Boltzmann equation in the hybrid HSE06 run on orthorhombic CsNiCrF₆ in Imma, no. 74 finished: relative coherence contribution to the lattice thermal conductivity at 300 K (HSE06) = 26.26 %, mean relative phonon linewidth at 300 K (HSE06) = 4.1 %
Boltzmann equation in the hybrid HSE06 run on monoclinic gadolinium molybdate finished: relative coherence contribution to the lattice thermal conductivity at 300 K (HSE06) = 24.45 %, mean relative phonon linewidth at 300 K (HSE06) = 3.2 %
Boltzmann equation in the hybrid HSE06 run on tetragonal SrZnAsF in P4/nmm, no. 129 finished: relative coherence contribution to the lattice thermal conductivity at 300 K (HSE06) = 3.65 %, κ_L anisotropy (max/min) at 300 K from the HSE06 phonon BTE = 1.68, lowest directional lattice thermal conductivity at 300 K from the Boltzmann transport equation with HSE06 = 2.67 W/(m·K), mean relative phonon linewidth at 300 K (HSE06) = 2.4 %, direction-averaged lattice thermal conductivity κ_lat at 300 K from the HSE06 phonon BTE = 3.87 W/(m·K)
Boltzmann equation in the hybrid HSE06 run on Co2Si-type distrontium germanide finished: relative coherence contribution to the lattice thermal conductivity at 300 K (HSE06) = 16.52 %, κ_L anisotropy (max/min) at 300 K from the HSE06 phonon BTE = 1.08, lowest directional lattice thermal conductivity at 300 K from the Boltzmann transport equation with HSE06 = 1.14 W/(m·K), mean relative phonon linewidth at 300 K (HSE06) = 2.5 %, direction-averaged lattice thermal conductivity κ_lat at 300 K from the HSE06 phonon BTE = 1.20 W/(m·K)